{"formula": "F at the (11-21)[1-100] symmetric tilt grain boundary in hcp Ru", "case": "one solute atom per 0.84 nm²", "xc": "r2SCAN meta-GGA", "remark": "not checked against measurements; the host has moments that may be an artifact", "E(solute at its as-cleaved free-surface site) − E(solute on a substitutional site in bulk Ru) [eV]": -5.53}